DFT results

When tetragonal SrFeZnP (space group P4/nmm) is calculated with r²SCAN+rVV10, the avg. Bader vol. (Sr) is 20.0 Å³, the avg. Bader vol. (Fe) is 11.6 Å³, the avg. Bader vol. (Zn) is 26.2 Å³ and the avg. Bader vol. (P) is 23.8 Å³. When orthorhombic La4NiSi3 (space group Pmm2) is calculated with r2SCAN meta-GGA, the avg. Bader vol. (La) is 25.7 Å³, the avg. Bader vol. (Ni) is 22.4 Å³ and the avg. Bader vol. (Si) is 26.0 Å³. We ran r²SCAN+rVV10 on C4H6ClN3O4 (space group P21/c) and found that its avg. Bader vol. (C) is 8.5 Å³, its avg. Bader vol. (H) is 3.9 Å³, its avg. Bader vol. (O) is 16.5 Å³, its avg. Bader vol. (N) is 14.7 Å³ and its avg. Bader vol. (Cl) is 5.4 Å³. When triclinic C16H15FN4O (space group P-1) is calculated with r²SCAN+rVV10, the avg. Bader vol. (C) is 9.3 Å³, the avg. Bader vol. (H) is 5.6 Å³, the avg. Bader vol. (O) is 18.6 Å³, the avg. Bader vol. (N) is 13.3 Å³ and the avg. Bader vol. (F) is 16.5 Å³. When rhombohedral LaMg3Sb3 (space group R-3) is calculated with r²SCAN+rVV10, the avg. Bader vol. (La) is 24.3 Å³, the avg. Bader vol. (Mg) is 7.8 Å³ and the avg. Bader vol. (Sb) is 55.7 Å³. We ran r2SCAN meta-GGA on tetragonal Cs4OsO4 (space group I4/m) and found that its avg. Bader vol. (Cs) is 34.1 Å³, its avg. Bader vol. (Os) is 22.3 Å³ and its avg. Bader vol. (O) is 15.9 Å³. We ran r2SCAN meta-GGA on hexagonal Sc3NiCu2Zn3 (space group P-62m) and found that its avg. Bader vol. (Sc) is 11.4 Å³, its avg. Bader vol. (Ni) is 16.4 Å³, its avg. Bader vol. (Cu) is 20.4 Å³ and its avg. Bader vol. (Zn) is 17.1 Å³. We ran r²SCAN+rVV10 on triclinic SrAg2ZrCl8 (space group P-1) and found that its avg. Bader vol. (Ag) is 21.5 Å³, its avg. Bader vol. (Sr) is 19.4 Å³, its avg. Bader vol. (Zr) is 11.6 Å³ and its avg. Bader vol. (Cl) is 29.8 Å³.